formula & case & functional & remark & lg of the substrate-to-substrate uptake rate ratio, Cu(111) divided by SiOCH, T = 150 °C & lg of the substrate-to-substrate uptake rate ratio, Cu(111) divided by SiOCH, T = 250 °C & lg of the substrate-to-substrate uptake rate ratio, Cu(111) divided by SiOCH, T = 350 °C \\
\hline
bare Cu(111) versus methylated amorphous SiO2 (a model of SiOCH), with 2.8 Si-CH3 and 1.4 OH per nm² & initial uptake of RuO4 after the inhibitor pyrrole (100 Pa; a layer with a one-molecule gap in each cell wherever it stays), at 10 Pa precursor & transition-state theory on r²SCAN+rVV10 (no better than guessing on published processes) & this method missed its lab check on sticking probabilities; first steps on ideal surfaces, not a film's selectivity; one patch of a glass that a learned potential made; the slab may have a lower form; this approach missed its lab check on selectivity; uptake on Cu(111) is rough; uptake on SiOCH may be too low & 13.2 & 11.5 & 10.2 \\